First-principles data

compound  case  functional  remark  Ta···N separation of the attacked centre and the leaving atom [Å]  Ta(attacked)–O(molecule) distance [Å]  O–H distance (O from the molecule, H the transferred atom) [Å]  d(N_leaving–H_transferred) [Å]
amorphous-phase Ta₃N₅  reaction Ta-N + H2O → Ta-OH + H-N of one molecule with one Ta-N bond, at one 1.93 Å bond picked for a low transition state and for a low product, with the attacked Ta bonded to 6 N, and the leaving N to 2 Ta at an angle of 145° to the bond, with the molecule beside it, before it reacts  r2SCAN+rVV10  a learned potential made the glass; other bonds change too  2.00  2.66  1.01  1.72